We ran MACE-MPA-0 (machine-learned potential) on La2Rh3Ni [R-3m] and found that its G_VRH is 32.88 GPa, its VRH Young's modulus is 90.53 GPa, its elastic constant C11 is 173.1 GPa, its elastic constant C12 is 99.24 GPa, its elastic constant C13 is 92.44 GPa and its elastic constant C33 is 185.2 GPa. We ran Stillinger-Weber (force field) on HgZnSTe [I2_12_12_1] and found that its G_VRH is 23.98 GPa, its VRH Young's modulus is 64.11 GPa, its Poisson's ratio νH in the Hill approximation is 0.337, its polycrystalline P-wave velocity is 3.817 km s⁻¹, its isotropic aggregate VS is 1.895 km s⁻¹ and its elastic Debye temperature θD is 212.5 K. We ran SevenNet-0 (machine-learned potential) on WNi3Cd2 [P4/mmm] and found that its G_VRH is 39.61 GPa, its VRH Young's modulus is 108.6 GPa, its elastic constant C11 is 198.2 GPa, its elastic constant C12 is 112.7 GPa, its elastic constant C13 is 121.4 GPa and its elastic constant C33 is 160.9 GPa. When CuGeF6 [P-1] is calculated with SevenNet-0 (machine-learned potential), the G_VRH is 19.15 GPa, the VRH Young's modulus is 45.98 GPa, the Poisson's ratio νH in the Hill approximation is 0.200, the polycrystalline P-wave velocity is 3.536 km s⁻¹, the isotropic aggregate VS is 2.165 km s⁻¹ and the elastic Debye temperature θD is 304.9 K.